An O atom (bonded to 1 Ga and 2 Zn; to 1 In, 1 Ga and 2 Zn without the defect; 3.21 Å from the defect) at an O vacancy holding one H (charge -1; as H on metal; the missing O was bonded to 3 In and 1 Zn; nearest metals Zn at 1.5 Å, Zn at 1.7 Å, Zn at 1.8 Å, Zn at 2.4 Å and Zn at 3.2 Å) in amorphous form of InGaZnO<sub>4</sub> was studied in LAK on r²SCAN geometries (remark: such values missed their lab check; a learned potential made the glass; metals trap two of the electrons, and in HSE06 such forms are almost never as stable as charge +1; includes a lasting rearrangement of the glass), where its quadrupole coupling C_Q of ¹⁷O equals -3.83 MHz.